At the DFT-HSE06 level, Bi adsorbed on free-standing monolayer 1T-ZrSe₂ shows a stable charge state at midgap Fermi level of 1 e, a most positive thermodynamically stable charge of 2 e and a stable charge state, min. of 0.00 e.

At the dielectric-dependent range-separated hybrid r²SCAN level, Na adatom on a freestanding 2H-MoTe₂ monolayer (remark: a charge is only barely stable) shows a stable charge state at midgap Fermi level of 1 e, a most positive thermodynamically stable charge of 1 e and a stable charge state, min. of -1 e.

At the dielectric-dependent range-separated hybrid r²SCAN level, W on Se's site in free-standing monolayer WSe2 (2H) under 2% biaxial compression shows a stable charge state at midgap Fermi level of 0.00 e, a most positive thermodynamically stable charge of 1 e and a stable charge state, min. of -1 e.

At the DFT-HSE06 level, Se_S substitutional impurity in unsupported Janus monolayer MoSSe with 2H structure shows a stable charge state at midgap Fermi level of 0.00 e and an only stable charge state q of 0.00 e.

At the r²SCAN+rVV10 level, an adatom of S on free-standing monolayer WS2 (2H) under 2% biaxial compression shows a stable charge state at midgap Fermi level of 0.00 e.

At the DFT-HSE06 level, N on Se's site in free-standing monolayer InSe shows a stable charge state at midgap Fermi level of 0.00 e, a most positive thermodynamically stable charge of 1 e and a stable charge state, min. of -1 e.

At the r²SCAN+rVV10 level, a free-standing 2H-MoS₂ monolayer with one Mo atom replaced by vanadium and one H atom adsorbed beside it shows a stable charge state at midgap Fermi level of 0.00 e.

According to r²SCAN+rVV10, substitutional As on the P site in freestanding single-layer black phosphorus has a stable charge state at midgap Fermi level of 0.00 e.

At the dielectric-dependent range-separated hybrid r²SCAN level, interstitial N inside the layer in free-standing monolayer WSi2N4 shows a stable charge state at midgap Fermi level of -1 e, a most positive thermodynamically stable charge of 1 e and a stable charge state, min. of -1 e.

At the r²SCAN+rVV10 level, Co on N's site in free-standing monolayer h-BN shows a stable charge state at midgap Fermi level of 0.00 e.

According to dielectric-dependent range-separated hybrid r²SCAN, an adatom of Sb on free-standing monolayer antimonene (buckled honeycomb) has a stable charge state at midgap Fermi level of 0.00 e, a most positive thermodynamically stable charge of 1 e and a stable charge state, min. of -1 e.

According to r²SCAN+rVV10, Ag_Sn in free-standing monolayer 1T-SnS₂ has a stable charge state at midgap Fermi level of 0.00 e.